Computed values

Crystal  Symmetry  Case  Theory  Remark  Result
LTO La$_{2}$NiO$_{4}$  -  substitutional lead impurity at the lanthanum site, 12.5% Pb doping  MS0  doubtful  net spin magnetization integrated over the cell 7 Bohr magnetons; largest local spin magnetic moment μ$_{spin}$ 1.536 Bohr magnetons
Sc2Ni2Zn  -  (010) film, about 8 Å thick (on the ordered crystal's own axes), with Co for the outermost Ni  DFT-r2SCAN  -  vacuum work function 3.80 eV
Ir2Rh  Immm  (001) surface, 4.0 Å film  DFT (LDA)  -  mean density of states in a window of roughly ±0.2 eV centred on E$_{F}$ 1.955 states/eV per atom
Ta$_{2}$NbSi$_{2}$ (tantalum niobium silicide)  P4/mbm  -  PET-OMAD-S (machine-learned potential)  without LO-TO splitting  maximum zone-center phonon frequency (no LO-TO splitting) 465 cm-1